Calculated properties

Formula & Space group & Method & Result \\
\hline
Au$_{2}$Pt & I4/mmm, no. 139 & r2SCAN with the coupling to phonons & Sommerfeld constant γ from r2SCAN 3.34 mJ/(mol K²) \\
ErSc3O6 & I212121, #24 & r2SCAN & high-frequency relative permittivity 4.13; lowest zone-centre optical mode frequency 106 cm-1; max. Gamma-point phonon frequency (incl. LO/TO splitting) 698 cm-1; average frequency of the IR-active modes 327 cm-1 \\
BaLi$_{2}$GeSe$_{4}$ & I$\bar{4}$2m, no. 121 & HSE06 & magnetic moment per atom 0.00 μB/atom \\
La2Cu2I & P-6m2 & r2SCAN+rVV10 & mean atomic volume 27.1 Å3/atom \\